HgPtO (space group R3m) was studied in optB86b-vdW, where its magnetic moment equals 0.0 μB per atom. LaRuSi3 (space group I4mm) was studied in DFT-PBEsol, where its mean linear thermal expansion at 300 K in the full quasi-harmonic approximation by PBEsol equals 8.9 10⁻⁶/K and its share of the other modes' expansion at 300 K that stiffening modes cancel, by PBEsol equals 0.0 %.